Calculations on Si substituting for Ir at the Σ3 (112)[1-10] symmetric tilt grain boundary in IrAl with the CsCl structure (one solute atom per 0.88 nm²) with r2SCAN (remark: not checked against measurements) yield a lowest segregation energy, referenced to a substitutional site in bulk IrAl (negative values favour segregation) of -1.14 eV.
With r2SCAN, we obtain for Al substituting for Ir at the metastable form of the coincidence interface of IrAl(110) with O-terminated α-quartz SiO2(0001) (substituting on the most compressed Ir site, one antisite atom per 1.27 nm², matched at 10:6 surface cells, rotated by 0°, SiO2 strained by 1.4% and -0.6%) (remark: not checked against measurements; an idealized interface, with no sites tried inside the SiO2; the partner has distorted; the clean interface may be only metastable; the host has moments that may be an artifact) a solute segregation energy, referenced to a substitutional site in bulk IrAl (negative values favour segregation) of -1.93 eV.